First-principles data

When Rb2BiAsO6 in Fm-3m is calculated with PBE (remark: doubtful: it includes the strain energy of another functional's geometry), the mixing enthalpy with respect to Pm-3m RbBiO3 and Pm-3m RbAsO3 is -55.66 meV per atom.